Simulation summary

Task: estimate the r²SCAN result for an O atom (bonded to 1 Ga and 3 Zn; 3.09 Å from the defect) at an O vacancy holding one H (charge +1; as H on metal; the missing O was bonded to 1 Ga and 2 Zn; nearest metals Ga at 1.7 Å, Zn at 2.2 Å, Zn at 2.3 Å, Ga at 3.2 Å and Ga at 3.4 Å) in amorphous InGaZnO4 (a-InGaZnO4) (remark: such values missed their lab check; a learned potential made the glass).
Answer: quadrupole coupling C_Q of ¹⁷O -2.40 MHz and field-gradient asymmetry η 0.49